According to hybrid DFT (HSE06), the MnLa2MgO6(11-20) surface in R-3 (t_film = 8.2 Å) has a magnetic moment per atom of 0.30 μB/atom. According to HSE12s, the Ni4Rh(110) surface in I4/mmm (t_film = 7.2 Å) (remark: doubtful: the run may have ended in a false, metastable or unconverged electronic or spin state) has a magnetic moment per atom of 1.10 μB/atom. According to DFT (PBEsol), IrCs2Cl4I2 in I4/mmm has a magnetic moment per atom of 0.04 μB/atom. At the HSE12s level, CrAgCuCs2Te4 in Cm shows a magnetic moment per atom of 0.29 μB/atom. According to DFT (PBEsol), AlCuEr in P-62m has a magnetic moment per atom of 0.86 μB/atom. Experiment gives it a saturation moment per atom of 2.42 μB (Fe2P type, printed per rare-earth atom). According to DFT (r2SCAN), NbTaTi2O8 in Immm has a magnetic moment per atom of 0.17 μB/atom. At the hybrid DFT (HSE06) level, the orthorhombic CoMnGe(001) surface (t_film = 7.0 Å) shows a magnetic moment per atom of 1.74 μB/atom. According to hybrid DFT (HSE06), Cs2IrFCl5 in I4mm has a magnetic moment per atom of 0.11 μB/atom. At the DFT (r2SCAN) level, the (100) surface of Fe2Pd3Ni in C2/m (3.9 Å film) shows a magnetic moment per atom of 1.52 μB/atom. According to BEEF-vdW, AlNiEr in P-62m has a magnetic moment per atom of 0.85 μB/atom. In the lab, AlNiEr (P-62m) shows a saturation moment per atom of 2.47 μB (Fe2P type, extrapolated from fields up to 20 kOe). At the optB86b-vdW level, ZrTa2MoS8 in Pmm2 (remark: doubtful: a missing or small moment may come from starting with too little spin, or none) shows a magnetic moment per atom of 0.00 μB/atom. According to hybrid DFT (HSE06), a film with its surfaces parallel to the (10-10) planes of Al3NiTi2 (slab thickness of about 9 Å, indexed in the ordered cell, Al atoms nearest the surface replaced with Si) has a magnetic moment per atom of 0.41 μB/atom. According to hybrid DFT (HSE06), the (11-20) surface of Ru2Ni2Cu3 in R3m (3.9 Å film) (remark: doubtful) has a magnetic moment per atom of 0.67 μB/atom. At the HSE12 level, Ni2DyGe2 in I4/mmm shows a magnetic moment per atom of 1.04 μB/atom. According to hybrid DFT (HSE06), the Ni2PtCo(110) surface in P4mm (t_film = 3.7 Å) has a magnetic moment per atom of 1.11 μB/atom. At the DFT (PBEsol) level, the Au2GdSi2(100) surface in I4/mmm (t_film = 4.2 Å) shows a magnetic moment per atom of 1.42 μB/atom. According to DFT (r2SCAN), Pb3Fe2V in Cmmm has a magnetic moment per atom of 1.15 μB/atom. At the DFT (r2SCAN) level, FeMgO2 in P4/mmm shows a magnetic moment per atom of 1.00 μB/atom. According to vdW-DF-C09, PdMnS2 in R-3m has a magnetic moment per atom of 0.49 μB/atom. At the r²SCAN+rVV10 level, a sheet of Fe2Ga2S5 in P-3m1 (2 layers) (remark: not the ground state) shows a magnetic moment per atom of 0.89 μB/atom. According to DFT (PBEsol), Ga2Fe3 in R-3m has a magnetic moment per atom of 1.23 μB/atom. At the hybrid DFT (HSE06) level, the trirutile-type Ta2NiO6(100) surface (t_film = 4.7 Å) shows a magnetic moment per atom of 0.22 μB/atom. According to hybrid DFT (HSE06), RuMn4Hf5 in P4/mmm has a magnetic moment per atom of 1.24 μB/atom. At the hybrid DFT (HSE06) level, the (010) surface of La2ZnIrO6 in P21/c (11.5 Å film) (remark: doubtful: two programs disagree under PBEsol) shows a magnetic moment per atom of 0.10 μB/atom.